First-principles data

Hf2Si2O5N2 in the amorphous state, reaction Hf-N + HF → Hf-F + H-N of one molecule with one Hf-N bond, at one 2.21 Å bond picked for a low transition state, with the attacked Hf bonded to 3 O and 4 N, and the leaving N to 2 Si and 2 Hf at angles of 94°, 94° and 142° to the bond, before the molecule comes
functional: r2SCAN+rVV10
remark: a learned potential made the glass
Bader charge of the attacked Hf: 2.52 e
Bader charge of the leaving N: -2.16 e

HfSiO4 in the amorphous state, reaction Hf-O + H2O → Hf-OH + H-O of one molecule with one Hf-O bond, TS, one representative scissile bond (originally 2.07 Å), attacked Hf centre bound to 6 O, leaving-group O bound to 3 Hf at 98° and 138° to the scissile bond
functional: r2SCAN+rVV10
remark: a learned potential made the glass; other bonds change too; the attacked bond doesn't fully break
Bader charge of the attacked Hf: 2.62 e
Bader charge of the leaving O: -1.27 e
Bader charge of the molecule's O: -1.29 e
Bader charge of the transferred H: 0.63 e

amorphous HfO2, reaction Hf-O + H2 → Hf-H + H-O of one molecule with one Hf-O bond, at one 1.92 Å bond picked for a low transition state, with the attacked Hf bonded to 7 O, and the leaving O to 2 Hf at an angle of 113° to the bond, with the molecule beside it, before it reacts
functional: r2SCAN+rVV10
remark: a learned potential made the glass
Bader charge of the attacked Hf: 2.59 e
Bader charge of the leaving O: -1.23 e
Bader charge of the molecule's attacking H: -0.02 e
Bader charge of the transferred H: 0.01 e

amorphous HfAl2O5, reaction Hf-O + H2O → Hf-OH + H-O of one molecule with one Hf-O bond, at one 2 Å bond picked as typical, with the attacked Hf bonded to 7 O, and the leaving O to 1 Al and 2 Hf at angles of 103° and 121° to the bond, with the molecule beside it, before it reacts
functional: r2SCAN+rVV10
remark: a learned potential made the glass
Bader charge of the attacked Hf: 2.63 e
Bader charge of the leaving O: -1.42 e
Bader charge of the molecule's O: -1.34 e
Bader charge of the transferred H: 0.64 e